1. Hg2CdZnS4 (space group I-42m): r2SCAN+rVV10 mass per unit volume 6.19 g/cc, decomposition energy (negative if stable) 29 meV per atom, cohesive energy Ec 2.63 eV per atom
2. Re7B3 (space group P6_3mc): DFT-r2SCAN mass per unit volume 18.63 g/cc, decomposition energy (negative if stable) 12 meV per atom, cohesive energy Ec 7.38 eV per atom, DOS at the Fermi level 0.47 per eV per atom [experiment: density = 18.629 g/cm³ (X-ray)]
3. CuNiF6 (space group R-3): DFT-r2SCAN mass per unit volume 4.52 g/cc, decomposition energy (negative if stable) 19 meV per atom, cohesive energy Ec 3.52 eV per atom
4. CuAgSn (space group P63/mmc): vdW-DF3-opt2 mass per unit volume 8.63 g/cc, DOS at the Fermi level 0.349 per eV per atom